{"compound": "Ca2NCl", "space_group": "R-3m", "method": "PET-OMat-S (machine-learned potential)", "minimum optical phonon frequency ω_min at the Γ point (imaginary modes negative) [1/cm]": 119.0}
{"compound": "Li2CsBr3", "space_group": "P-4m2", "method": "DFT-PBEsol", "minimum optical phonon frequency ω_min at the Γ point (imaginary modes negative) [1/cm]": 49.31, "⟨ε_∞⟩": 3.004, "long-wavelength refractive index n_∞ averaged over polarisation directions": 1.733, "extraordinary minus ordinary refractive index": -0.003}
{"compound": "HfSiSe", "space_group": "P4/nmm", "system": "(100) biaxial strain, ε_∥ = +2%, ε_⊥ = 0", "method": "DFT-r2SCAN", "minimum optical phonon frequency ω_min at the Γ point (imaginary modes negative) [1/cm]": 86.60}
{"compound": "NiPt9Mg2", "space_group": "P4/mmm", "method": "PET-OMat-S (machine-learned potential)", "minimum optical phonon frequency ω_min at the Γ point (imaginary modes negative) [1/cm]": 54.01}
{"compound": "SnPbSe3", "space_group": "P4/mbm", "method": "MACE-MPA-0 (machine-learned potential)", "minimum optical phonon frequency ω_min at the Γ point (imaginary modes negative) [1/cm]": -79.00}
{"compound": "ordered Sc0.5Ga0.5N", "space_group": "R-3m", "method": "DFT-r2SCAN", "minimum optical phonon frequency ω_min at the Γ point (imaginary modes negative) [1/cm]": 138.7}
{"compound": "C8H4N2Se2", "space_group": "P21/c", "system": "external pressure of 1.5 GPa", "method": "HSE06+D3", "minimum optical phonon frequency ω_min at the Γ point (imaginary modes negative) [1/cm]": 36.47}
{"compound": "Mg2HgTe3", "space_group": "Imm2", "method": "SG4", "minimum optical phonon frequency ω_min at the Γ point (imaginary modes negative) [1/cm]": 28.53}